DFT results

Task: estimate the TASK result for Si-site Zn near the a-SiO$_{2}$/a-InGaZnO$_{4}$ interface (distance to interface 1 = 1.1 Å, in a-SiO$_{2}$, O coordination number 4) (remark: one site in one model; one charge is only metastable; involves a charge at which the stack's own anions bond to each other; not converged with the cell's size; the same calculation in HSE06 missed its lab check).
Answer: (+2/+1) charge transition level above the VBM of amorphous InGaZnO$_{4}$ -0.99 eV

Q: What does r²SCAN give for a near-interfacial V_O defect (neighbor substitution: 2 Hf → 2 La) in the all-amorphous HfO$_{2}$/InGaZnO$_{4}$ heterostructure (d$_{int}$ = 5.7 Å (in a-HfO$_{2}$, from interface #1)) (remark: one site in one model; a metastable level in HSE06; the same calculation in HSE06 missed its lab check)?
A: The (+1/0) charge transition level above the VBM of amorphous InGaZnO$_{4}$ is 0.68 eV.